Calculated properties

O vacancy with added NH near the interface of amorphous HfO2 on amorphous SiO2, 0.3 Å from interface 1 on the amorphous HfO2 side by HISS (remark: one site in one model; includes a wider rearrangement of the stack; the same calculation in HSE06 missed its lab check) → (0/-2) charge transition level above the VBM of amorphous HfO2 5.33 eV